Cl1 Ir1 Te1 (space group P3m1) by r²SCAN+D4 -> net magnetization 0.00 μB per atom
Al1 Br3 Fr1 H1 (space group P2₁/c) by HSE06+D3 -> calculated min. direct gap 6.20 eV, calculated band gap in the presence of spin-orbit coupling 5.95 eV, signed distance to the hull of all other phases (positive above) 12 meV atom⁻¹
K2AgAuCl6 (space group P21/c) by r²SCAN+rVV10 -> net magnetization 0.00 μB per atom
Cs1 F6 Mn2 (space group Fd3̄m) by r²SCAN+U -> E_f -2.96 eV/atom
CuS (space group C2/m) by DFT (PBE) -> E_f -0.11 eV/atom; vs experiment: CuS (hexagonal, P63/mmc): formation enthalpy -53 kJ/mol
As1 Ni1 Y1 (space group P6₃/mmc) by DFT (PBE) -> volume per atom 18.4 A^3/atom
Os4 Si4 Sr1 (space group P4₂/nmc) by r2SCAN meta-GGA -> volume per atom 16.0 A^3/atom
H2 Se1 Th2 (space group P3̄m1) by r2SCAN meta-GGA -> shear modulus of elasticity 24.1 GPa, Young's modulus of elasticity 66.7 GPa